Relaxed structures from a DFT study of atomic H adsorbed on Si-terminated IrSi(011) (axes b < a < c) precovered with 10.2 F per nm²

They can include metastable forms and reference structures, such as a clean host or a free molecule. Learned potentials proposed many of the starting structures, and made any amorphous part.

A slab (F16HIr48Si48), relaxed in rev-vdW-DF2 with the first 48 atoms held:
113
Lattice="13.176 0 0 -5.5698 11.9409 0 0 0 22.5" pbc="T T F"
Si 6.923 2.416 6
Si -0.296 2.818 6
Si 2.237 5.401 6
Si 8.194 5.803 6
Si -2.449 8.386 6
Si 3.507 8.788 6
Si 6.04 11.371 6
Si -1.179 11.774 6
Ir 0.398 0.6 6.788
Ir 4.62 2.107 6.788
Ir 8.888 3.585 6.788
Ir -0.066 5.092 6.788
Ir 4.201 6.571 6.788
Ir 8.423 8.078 6.788
Ir -0.485 9.556 6.788
Ir 3.737 11.063 6.788
Ir 6.696 0.194 7.05
Ir 10.963 1.672 7.05
Ir 2.009 3.179 7.05
Ir 6.277 4.657 7.05
Ir -2.677 6.164 7.05
Ir 1.59 7.643 7.05
Ir 5.812 9.15 7.05
Ir -3.096 10.628 7.05
Si 2.703 0.961 7.837
Si 8.66 1.364 7.837
Si 11.193 3.947 7.837
Si 3.973 4.349 7.837
Si 6.506 6.932 7.837
Si -0.713 7.334 7.837
Si 1.82 9.917 7.837
Si 7.777 10.319 7.837
Si 12.434 0.724 8.916
Si 5.215 1.126 8.916
Si 7.747 3.709 8.916
Si 0.528 4.111 8.916
Si 3.061 6.694 8.916
Si 9.018 7.096 8.916
Si -1.625 9.68 8.916
Si 4.331 10.082 8.916
Ir 10.131 0.415 9.704
Ir 1.222 1.894 9.704
Ir 5.444 3.401 9.704
Ir 9.712 4.879 9.704
Ir 0.758 6.386 9.704
Ir 5.025 7.864 9.704
Ir -3.929 9.371 9.704
Ir 0.339 10.849 9.704
Ir 2.424 8.883 9.822
Ir -2.27 11.878 9.825
Ir 11.774 2.918 9.92
Ir 2.811 4.442 9.943
Ir 7.117 5.922 9.873
Ir -1.851 7.471 9.905
Ir 7.503 1.508 10.036
Ir 6.612 10.423 9.956
Si 4.812 5.657 10.629
Si 2.602 11.209 10.618
Si 3.511 2.194 10.653
Si 9.546 2.647 10.707
Si -1.15 5.228 10.654
Si 7.307 8.223 10.689
Si 0.159 8.655 10.659
Si -4.543 11.642 10.702
Si -0.137 2.043 11.847
Si 1.347 5.302 11.81
Si -3.225 8.311 11.841
Si 8.513 4.94 11.905
Si 5.268 11.089 11.891
Si 6.058 2.187 11.96
Ir -2.685 6.091 12.322
Ir 5.399 8.628 12.335
Ir 0.626 11.601 12.264
Ir 6.145 4.632 12.356
Ir 1.482 7.571 12.521
Ir -3.294 10.512 12.499
Ir 10.661 1.488 12.587
Ir 8.257 2.731 12.585
Ir 1.953 3.071 12.585
Ir 3.656 5.801 12.64
Ir -0.958 8.899 12.636
Ir 3.136 10.099 12.562
Ir -0.603 4.418 12.707
Ir 7.901 7.228 12.66
Ir 7.509 11.816 12.698
Ir 4.053 1.369 12.753
Si 4.276 3.624 13.578
Si -1.327 11.037 13.621
Si 5.82 6.579 13.684
Si 3.503 7.941 13.677
Si 1.066 9.678 13.707
Si 0.095 6.312 14.017
Si 8.569 9.149 13.978
Si 3.772 11.862 13.961
Si 1.172 1.328 14.082
H 1.808 3.574 14.092
F 8.122 0.674 14.724
Si 10.527 2.583 14.65
F 9.04 3.321 14.746
F 7.318 9.947 14.653
F -1.708 3.877 14.909
F -1.069 6.995 14.909
F 2.323 0.821 15.091
F 0.138 1.94 15.162
F 4.323 3.65 15.178
F 1.044 5.715 15.179
F -1.198 11.106 15.215
F 4.641 11.239 15.154
F 5.854 6.567 15.281
F 3.528 8.065 15.27
F -3.763 8.669 15.252
F 1.13 9.746 15.299
F 10.6 1.802 16.025

A slab (F16HIr48Si48), relaxed in rev-vdW-DF2 with the first 48 atoms held:
113
Lattice="13.176 0 0 -5.5698 11.9409 0 0 0 22.5" pbc="T T F"
Si 6.923 2.416 6
Si -0.296 2.818 6
Si 2.237 5.401 6
Si 8.194 5.803 6
Si -2.449 8.386 6
Si 3.507 8.788 6
Si 6.04 11.371 6
Si -1.179 11.774 6
Ir 0.398 0.6 6.788
Ir 4.62 2.107 6.788
Ir 8.888 3.585 6.788
Ir -0.066 5.092 6.788
Ir 4.201 6.571 6.788
Ir 8.423 8.078 6.788
Ir -0.485 9.556 6.788
Ir 3.737 11.063 6.788
Ir 6.696 0.194 7.05
Ir 10.963 1.672 7.05
Ir 2.009 3.179 7.05
Ir 6.277 4.657 7.05
Ir -2.677 6.164 7.05
Ir 1.59 7.643 7.05
Ir 5.812 9.15 7.05
Ir -3.096 10.628 7.05
Si 2.703 0.961 7.837
Si 8.66 1.364 7.837
Si 11.193 3.947 7.837
Si 3.973 4.349 7.837
Si 6.506 6.932 7.837
Si -0.713 7.334 7.837
Si 1.82 9.917 7.837
Si 7.777 10.319 7.837
Si 12.434 0.724 8.916
Si 5.215 1.126 8.916
Si 7.747 3.709 8.916
Si 0.528 4.111 8.916
Si 3.061 6.694 8.916
Si 9.018 7.096 8.916
Si -1.625 9.68 8.916
Si 4.331 10.082 8.916
Ir 10.131 0.415 9.704
Ir 1.222 1.894 9.704
Ir 5.444 3.401 9.704
Ir 9.712 4.879 9.704
Ir 0.758 6.386 9.704
Ir 5.025 7.864 9.704
Ir -3.929 9.371 9.704
Ir 0.339 10.849 9.704
Ir -2.254 11.871 9.824
Ir 11.757 2.894 9.921
Ir 7.122 5.926 9.881
Ir -1.853 7.467 9.876
Ir 2.4 8.892 9.912
Ir 7.516 1.509 9.951
Ir 2.816 4.456 10.002
Ir 6.63 10.456 9.994
Si 3.535 2.196 10.647
Si -1.182 5.219 10.624
Si 2.583 11.259 10.617
Si 9.506 2.668 10.739
Si 4.846 5.618 10.655
Si 7.293 8.227 10.704
Si -4.488 11.606 10.681
Si 0.082 8.668 10.762
Si -0.17 1.917 11.831
Si 1.235 5.257 11.844
Si 3.733 7.815 11.829
Si -3.327 8.379 11.813
Si 5.067 11.029 11.84
Si 6.105 2.313 11.868
Si 8.51 4.945 11.957
Ir -2.638 6.152 12.331
Ir 0.41 10.754 12.334
Ir 6.125 4.733 12.437
Ir 4.289 1 12.527
Ir 1.984 2.878 12.499
Ir 1.409 7.591 12.525
Ir 5.707 8.751 12.491
Ir 7.298 11.61 12.516
Ir 10.615 1.408 12.556
Ir -0.642 4.246 12.615
Ir 3.442 5.534 12.551
Ir 2.948 10.034 12.575
Ir 8.261 2.759 12.655
Ir 7.963 7.241 12.673
Ir -3.249 10.661 12.655
Ir -1.189 8.647 12.76
Si 4.326 3.311 13.456
Si -0.507 6.467 13.611
Si 1.937 0.854 13.839
Si 5.813 6.668 13.913
Si -1.29 10.737 13.938
Si 3.67 11.834 13.928
Si 8.626 9.154 14.031
H 1.785 3.203 14.057
F 0.355 0.625 14.45
F 4.252 6.305 14.493
Si 2.025 8.793 14.471
F 8.014 0.774 14.558
Si 10.791 2.439 14.657
F 7.361 9.83 14.796
F -1.035 3.33 14.872
F 9.602 3.526 14.881
F 4.38 3.345 15.056
F -0.466 6.383 15.214
F 4.418 11.219 15.202
F 2.582 1.056 15.296
F -3.659 8.611 15.254
F 6.501 6.738 15.364
F 0.912 9.401 15.44
F 3.125 8.32 15.518
F -1.221 10.938 15.508
F 10.777 1.591 15.998

A slab (F16HIr48Si48), relaxed in rev-vdW-DF2 with the first 48 atoms held:
113
Lattice="13.176 0 0 -5.5698 11.9409 0 0 0 22.5" pbc="T T F"
Si 6.923 2.416 6
Si -0.296 2.818 6
Si 2.237 5.401 6
Si 8.194 5.803 6
Si -2.449 8.386 6
Si 3.507 8.788 6
Si 6.04 11.371 6
Si -1.179 11.774 6
Ir 0.398 0.6 6.788
Ir 4.62 2.107 6.788
Ir 8.888 3.585 6.788
Ir -0.066 5.092 6.788
Ir 4.201 6.571 6.788
Ir 8.423 8.078 6.788
Ir -0.485 9.556 6.788
Ir 3.737 11.063 6.788
Ir 6.696 0.194 7.05
Ir 10.963 1.672 7.05
Ir 2.009 3.179 7.05
Ir 6.277 4.657 7.05
Ir -2.677 6.164 7.05
Ir 1.59 7.643 7.05
Ir 5.812 9.15 7.05
Ir -3.096 10.628 7.05
Si 2.703 0.961 7.837
Si 8.66 1.364 7.837
Si 11.193 3.947 7.837
Si 3.973 4.349 7.837
Si 6.506 6.932 7.837
Si -0.713 7.334 7.837
Si 1.82 9.917 7.837
Si 7.777 10.319 7.837
Si 12.434 0.724 8.916
Si 5.215 1.126 8.916
Si 7.747 3.709 8.916
Si 0.528 4.111 8.916
Si 3.061 6.694 8.916
Si 9.018 7.096 8.916
Si -1.625 9.68 8.916
Si 4.331 10.082 8.916
Ir 10.131 0.415 9.704
Ir 1.222 1.894 9.704
Ir 5.444 3.401 9.704
Ir 9.712 4.879 9.704
Ir 0.758 6.386 9.704
Ir 5.025 7.864 9.704
Ir -3.929 9.371 9.704
Ir 0.339 10.849 9.704
Ir 7.485 1.486 9.842
Ir 2.434 8.889 9.832
Ir -2.243 11.889 9.829
Ir 11.73 2.899 9.94
Ir 2.799 4.449 9.927
Ir 7.126 5.913 9.926
Ir -1.848 7.469 9.892
Ir 6.652 10.449 9.98
Si 3.54 2.225 10.614
Si 4.838 5.621 10.595
Si -1.186 5.219 10.65
Si 7.316 8.229 10.666
Si 0.16 8.662 10.682
Si 2.565 11.235 10.656
Si -4.477 11.626 10.665
Si 9.404 2.634 10.768
Si -0.171 1.956 11.847
Si -3.179 8.445 11.804
Si 5.169 11.068 11.773
Si 8.463 5.107 11.939
Si 1.335 5.28 11.855
Ir 6.121 4.22 12.329
Ir 5.51 8.603 12.347
Ir -2.621 6.232 12.379
Ir 0.8 11.679 12.412
Ir 1.923 2.96 12.484
Ir 1.529 7.555 12.472
Ir 7.354 11.624 12.512
Ir 4.268 1.408 12.647
Ir 10.702 1.437 12.604
Ir 3.69 5.736 12.574
Ir 3.195 10.018 12.555
Ir -3.169 10.707 12.592
Ir -0.613 4.35 12.659
Ir 7.997 7.367 12.669
Ir -0.934 8.87 12.715
Ir 8.613 3.039 12.887
Si 6.567 1.935 13.36
Si 5.907 6.368 13.492
Si 4.107 3.603 13.589
Si -0.443 6.593 13.569
Si 3.609 7.861 13.641
Si 1.151 9.693 13.731
Si -1.14 11.101 13.679
Si 2.001 0.915 13.832
H 1.636 3.312 14.023
Si 4.028 11.642 14.046
Si 8.779 9.213 14.055
F 0.42 0.642 14.43
Si 10.925 2.339 14.769
F -1.054 3.435 14.922
F 7.592 9.882 14.905
F 6.482 2.006 14.971
F 5.086 10.9 14.994
F 8.582 0.375 15.087
F 6.008 6.273 15.09
F 4.066 3.721 15.178
F -0.393 6.598 15.17
F 3.656 7.922 15.238
F -3.415 8.62 15.181
F 2.603 1.124 15.306
F 9.631 3.17 15.291
F 1.212 9.644 15.323
F -1.089 11.142 15.275
F 11.247 1.352 15.969

A slab (F16HIr48Si48), relaxed in rev-vdW-DF2 with the first 48 atoms held:
113
Lattice="13.176 0 0 -5.5698 11.9409 0 0 0 22.5" pbc="T T F"
Si 6.923 2.416 6
Si -0.296 2.818 6
Si 2.237 5.401 6
Si 8.194 5.803 6
Si -2.449 8.386 6
Si 3.507 8.788 6
Si 6.04 11.371 6
Si -1.179 11.774 6
Ir 0.398 0.6 6.788
Ir 4.62 2.107 6.788
Ir 8.888 3.585 6.788
Ir -0.066 5.092 6.788
Ir 4.201 6.571 6.788
Ir 8.423 8.078 6.788
Ir -0.485 9.556 6.788
Ir 3.737 11.063 6.788
Ir 6.696 0.194 7.05
Ir 10.963 1.672 7.05
Ir 2.009 3.179 7.05
Ir 6.277 4.657 7.05
Ir -2.677 6.164 7.05
Ir 1.59 7.643 7.05
Ir 5.812 9.15 7.05
Ir -3.096 10.628 7.05
Si 2.703 0.961 7.837
Si 8.66 1.364 7.837
Si 11.193 3.947 7.837
Si 3.973 4.349 7.837
Si 6.506 6.932 7.837
Si -0.713 7.334 7.837
Si 1.82 9.917 7.837
Si 7.777 10.319 7.837
Si 12.434 0.724 8.916
Si 5.215 1.126 8.916
Si 7.747 3.709 8.916
Si 0.528 4.111 8.916
Si 3.061 6.694 8.916
Si 9.018 7.096 8.916
Si -1.625 9.68 8.916
Si 4.331 10.082 8.916
Ir 10.131 0.415 9.704
Ir 1.222 1.894 9.704
Ir 5.444 3.401 9.704
Ir 9.712 4.879 9.704
Ir 0.758 6.386 9.704
Ir 5.025 7.864 9.704
Ir -3.929 9.371 9.704
Ir 0.339 10.849 9.704
Ir -2.246 11.885 9.841
Ir 11.754 2.9 9.92
Ir 7.131 5.938 9.882
Ir -1.856 7.47 9.869
Ir 2.41 8.894 9.904
Ir 7.508 1.506 9.961
Ir 2.814 4.468 10.001
Ir 6.642 10.468 10.004
Si -1.199 5.228 10.64
Si 2.611 11.248 10.619
Si 3.51 2.22 10.652
Si 9.503 2.678 10.739
Si 4.865 5.611 10.668
Si 7.324 8.227 10.709
Si 0.1 8.678 10.73
Si -4.473 11.61 10.715
Si 3.774 7.845 11.824
Si -3.225 8.516 11.841
Si 5.081 11.055 11.841
Si -0.199 1.968 11.851
Si 6.106 2.253 11.92
Si 1.227 5.27 11.852
Si 8.576 4.996 11.985
Ir 0.676 11.678 12.165
Ir -2.611 6.267 12.365
Ir 1.877 2.95 12.526
Ir 6.176 4.778 12.461
Ir 3.454 5.569 12.55
Ir 1.423 7.595 12.477
Ir 5.766 8.785 12.482
Ir 7.297 11.646 12.535
Ir 10.605 1.431 12.572
Ir 2.991 10.033 12.558
Ir 4.087 1.303 12.698
Ir 8.265 2.806 12.655
Ir -0.679 4.333 12.664
Ir 8.05 7.332 12.702
Ir -1.055 8.878 12.722
Ir -3.207 10.797 12.704
Si 4.387 3.501 13.545
Si -0.494 6.59 13.594
Si -1.018 11.02 13.708
Si 1.857 0.942 13.946
Si 5.871 6.699 13.906
Si 3.701 11.8 13.961
H 1.668 3.32 14.07
Si 8.709 9.246 14.065
Si 1.998 8.841 14.42
F 0.274 0.676 14.504
F 4.303 6.415 14.488
F 8.086 0.694 14.701
Si 10.76 2.442 14.686
F -1.111 3.408 14.882
F 7.466 9.874 14.89
F 9.533 3.461 14.978
F 4.355 3.575 15.145
F -0.498 6.578 15.199
F -3.513 8.691 15.235
F 4.549 11.16 15.16
F 6.578 6.743 15.349
F 0.855 9.465 15.341
F -0.954 11.286 15.28
F 2.47 1.166 15.412
F 3.038 8.34 15.514
F 10.844 1.558 16.001

A slab (F16Ir48Si48), relaxed in rev-vdW-DF2 with the first 48 atoms held:
112
Lattice="13.176 0 0 -5.5698 11.9409 0 0 0 22.5" pbc="T T F"
Si 6.923 2.416 6
Si -0.296 2.818 6
Si 2.237 5.401 6
Si 8.194 5.803 6
Si -2.449 8.386 6
Si 3.507 8.788 6
Si 6.04 11.371 6
Si -1.179 11.774 6
Ir 0.398 0.6 6.788
Ir 4.62 2.107 6.788
Ir 8.888 3.585 6.788
Ir -0.066 5.092 6.788
Ir 4.201 6.571 6.788
Ir 8.423 8.078 6.788
Ir -0.485 9.556 6.788
Ir 3.737 11.063 6.788
Ir 6.696 0.194 7.05
Ir 10.963 1.672 7.05
Ir 2.009 3.179 7.05
Ir 6.277 4.657 7.05
Ir -2.677 6.164 7.05
Ir 1.59 7.643 7.05
Ir 5.812 9.15 7.05
Ir -3.096 10.628 7.05
Si 2.703 0.961 7.837
Si 8.66 1.364 7.837
Si 11.193 3.947 7.837
Si 3.973 4.349 7.837
Si 6.506 6.932 7.837
Si -0.713 7.334 7.837
Si 1.82 9.917 7.837
Si 7.777 10.319 7.837
Si 12.434 0.724 8.916
Si 5.215 1.126 8.916
Si 7.747 3.709 8.916
Si 0.528 4.111 8.916
Si 3.061 6.694 8.916
Si 9.018 7.096 8.916
Si -1.625 9.68 8.916
Si 4.331 10.082 8.916
Ir 10.131 0.415 9.704
Ir 1.222 1.894 9.704
Ir 5.444 3.401 9.704
Ir 9.712 4.879 9.704
Ir 0.758 6.386 9.704
Ir 5.025 7.864 9.704
Ir -3.929 9.371 9.704
Ir 0.339 10.849 9.704
Ir 2.425 8.885 9.823
Ir -2.272 11.883 9.828
Ir 11.777 2.918 9.921
Ir 2.822 4.458 9.911
Ir 7.118 5.924 9.88
Ir -1.851 7.471 9.906
Ir 7.503 1.512 10.04
Ir 6.611 10.425 9.952
Si 4.81 5.66 10.644
Si 2.602 11.213 10.618
Si 3.501 2.204 10.656
Si 9.55 2.646 10.71
Si -1.145 5.228 10.659
Si 7.307 8.228 10.69
Si 0.158 8.655 10.662
Si -4.553 11.649 10.722
Si 1.368 5.278 11.809
Si -3.224 8.322 11.843
Si -0.126 2.062 11.862
Si 8.508 4.947 11.908
Si 5.32 11.09 11.923
Si 6.057 2.189 11.968
Ir -2.682 6.1 12.32
Ir 5.38 8.613 12.333
Ir 0.626 11.594 12.264
Ir 2.019 3.053 12.433
Ir 6.135 4.625 12.37
Ir 1.483 7.56 12.518
Ir -3.287 10.521 12.509
Ir 10.666 1.497 12.597
Ir 8.258 2.736 12.585
Ir -0.955 8.9 12.641
Ir 3.153 10.11 12.562
Ir -0.588 4.412 12.71
Ir 3.66 5.801 12.667
Ir 7.9 7.236 12.661
Ir 7.549 11.864 12.749
Ir 4.065 1.344 12.755
Si 4.196 3.613 13.6
Si -1.324 11.034 13.648
Si 5.825 6.581 13.694
Si 3.488 7.946 13.686
Si 1.078 9.673 13.699
Si 0.149 6.278 14.036
Si 8.573 9.16 13.98
Si 3.774 11.874 13.965
Si 1.241 1.468 14.089
F 8.116 0.676 14.724
Si 10.515 2.604 14.651
F 7.327 9.969 14.651
F 9.008 3.299 14.753
F -1.767 3.932 14.905
F -1.007 6.973 14.926
F 2.326 0.86 15.119
F 0.211 2.129 15.144
F 4.296 3.632 15.198
F 1.107 5.671 15.179
F -1.204 11.076 15.242
F 4.639 11.251 15.161
F 5.861 6.583 15.291
F 3.52 8.072 15.278
F -3.766 8.67 15.255
F 1.146 9.747 15.29
F 10.629 1.82 16.022
